Simulation summary

## BiIn$_3$Te(010) surface [P2$_1$/m], thickness t = 7.1 Å
DFT-PBEsol results
surface energy: 0.28 J/m²

## VNaCs$_2$Cl$_6$ [Fm$\bar{3}$m]
DFT-PBEsol results
density of states within about 0.4 eV of the Fermi level: 0.409 states/eV per atom
spin polarisation near the Fermi level: 100 %
largest spin moment on one atom: 1.772 μB